## K2MoO4 (P-1), Sr substituting for K (site 2 of 2), 1 in 8
r2SCAN results
remark: doubtful: two programs disagree under PBEsol
cell spin magnetic moment: 0.999 μB

## GeSe2 (C2/c)
PET-OMat-S+D3(BJ) (machine-learned potential) results
volume per atom: 28.3 Å³/atom

## HgCdPCl (R3m), atomically thin sheet, 2 layers
LDA results
remark: doubtful: the k-mesh, or the interpolation on it, may be too coarse
WF: 4.81 eV

## PtPdTe2Se2 (P3m1), neutral point defect V_{Se} (next to 3 Pt), 24-atom cell, from the pure elements
PBEsol results
energy of formation: 1.83 eV